Calculated properties

Mn4ZnGaC2 in P-6m2, neutral Ga vacancy, 32-atom cell, from the pure elements by PET-OMat-S (machine-learned potential) → formation energy 1.59 eV
Ti5Ge3N in P63/mcm, No. 193, neutral missing Ti atom (8-fold site), relative to the pure elements, supercell of 36 atoms by r2SCAN+D3(BJ)-ATM → formation energy 2.43 eV
Sr2Ag3GaAl4 in P-4m2, neutral Ga interstitial, 30-atom cell, from the pure elements by hybrid DFT (HSE06) (remark: doubtful: it includes the strain energy of another functional's geometry) → formation energy 0.95 eV
SnPtSe4 in P-3m1, No. 164, neutral Sn on the Se site (site 1 of 4), relative to the pure elements, supercell of 48 atoms by r2SCAN+D3(BJ)-ATM (remark: doubtful: it includes the strain energy of another functional's geometry) → formation energy 0.53 eV
LiAg3I4 in I-42m, No. 121, neutral Li on the Ag site (site 1 of 2), relative to the pure elements, supercell of 32 atoms by vdW-DF3-opt1 (remark: doubtful: it includes the strain energy of another functional's geometry) → formation energy -2.15 eV
Sr2Au4InGa3 in P-4m2, No. 115, neutral missing Au atom (site 3 of 3), relative to the pure elements, supercell of 30 atoms by PET-MAD-S 1.6 (machine-learned potential) → formation energy 1.31 eV
La3Cu4P4O2 in I4/mmm, No. 139, neutral Cu on the P site (4-fold site), relative to the pure elements, supercell of 26 atoms by DFT (PBEsol) → formation energy 2.02 eV
Ni2H in P-3m1, No. 164, neutral C interstitial, 27-site supercell, μ_Ni at the Ni-rich limit by r2SCAN+rVV10 → formation energy 0.31 eV
HfZr2PtTe8 in P3m1, No. 156, neutral missing Zr atom (site 2 of 2), relative to the pure elements, supercell of 36 atoms by rVV10 (remark: doubtful: the cell's symmetry or starting geometry may have kept it from a lower structure) → formation energy 4.65 eV
Ba2Sc2O5 in Ima2, No. 46, neutral missing Sc atom (4-fold site), relative to the pure elements, supercell of 36 atoms by MACE-MPA-0+D3(BJ) (machine-learned potential) → formation energy 10.36 eV
Sr4Mg3Al in P4/mmm, No. 123, neutral Mg on the Sr site (8-fold site), relative to the pure elements, supercell of 32 atoms by hybrid DFT (HSE06) (remark: doubtful: it includes the strain energy of another functional's geometry) → formation energy 0.42 eV
K2HSBr in P21/m, No. 11, neutral Ne interstitial, relative to the pure elements, supercell of 40 atoms by rVV10 (remark: doubtful: it includes the strain energy of another functional's geometry) → formation energy 0.33 eV
Ti4GaAlN2 in P-6m2, No. 187, neutral missing Ti atom (site 1 of 2), relative to the pure elements, supercell of 32 atoms by r2SCAN+rVV10 (remark: doubtful: it includes the strain energy of another functional's geometry) → formation energy 3.74 eV
YCu6Ge2 in P4/mmm, No. 123, neutral missing Y atom, relative to the pure elements, supercell of 36 atoms by DFT (r2SCAN) → formation energy 3.97 eV
TiPt6Ga in P4/mmm, neutral Pt vacancy (next to 4 Ga and 8 Pt), 32-atom cell, from the pure elements by DFT (r2SCAN) (remark: doubtful) → formation energy 1.16 eV
silver(II) sulfate (AgSO4) in P-1, No. 2, neutral missing O atom (site 4 of 4), relative to the pure elements, supercell of 36 atoms by SevenNet-0 (machine-learned potential) → formation energy 1.49 eV